Calculated properties

According to r²SCAN+rVV10, MgMnO2 [C2/m] has a conduction-band effective mass of 0.38 m_0. According to PBE+D3, InGaAlP3 [Imm2] (remark: doubtful: it includes the strain energy of another functional's geometry) has a formation enthalpy of -0.43 eV per atom. According to DFT (LDA), IrPd₃ [P6̄m2, no. 187] (P = 2 GPa) has an a-axis length of 2.696 Å, a lattice parameter c of 17.73 Å, a crystal density of 15.22 g/cm³ and an average nearest-neighbor distance of 2.688 Å. At the PBE0 level, CuAlCr₄S₈ [F4̄3m, no. 216] shows a calculated VBM–CBM gap of 2.23 eV. At the DFT-PBEsol level, ScLuAl₂O₆ [Pmma, no. 51] (P = 6 GPa) shows a hole eff. mass (directional harmonic avg.) of 1.200 m_0. According to DFT-r2SCAN, HfTaNb₂N₄ [P2/m, no. 10] has an a-axis length of 5.423 Å, a cell parameter along the b axis of 3.138 Å, a lattice parameter c of 5.444 Å, a crystal density of 11.43 g/cm³, an average nearest-neighbor distance of 2.199 Å and a ∠(a, c) of the conventional cell of 109.4 degrees. According to DFT-r2SCAN, rutile (titanium dioxide) (remark: without LO-TO splitting) has a highest-frequency Γ mode without LO–TO splitting of 812 cm^-1. Measurements on TiO2 (P42/mnm) find a highest zone-centre phonon of 826 cm⁻¹ (rutile, Raman-active B2g mode). At the DFT-r2SCAN level, zincblende aluminum phosphide [F4̄3m, no. 216] (applied [110]–[001] shear of +1.12%) shows a strain energy per atom of 0.537 meV/atom and a σ_shear of 0.748 GPa. According to EAM (force field), Fe6CoPt [P4/mmm] has an elastic stiffness coefficient c44 of 129.7 GPa. According to DFT-PBE, Ca₂HfZrO₆ [P4/mmm, no. 123] has a conduction-band effective mass of 0.53 m_0. At the MEAM (force field) level, fcc palladium ((001)-plane biaxial strain: -1%) shows a strain energy per atom of 1.426 meV/atom and a mean in-plane normal stress in the tension-positive convention of -1.600 GPa. At the rSCAN level, NbSi₅C₃Ge₃ [P3m1, no. 156] shows an electronic DOS in a window of about ±0.4 eV centered on the Fermi energy of 0.277 states/eV per atom.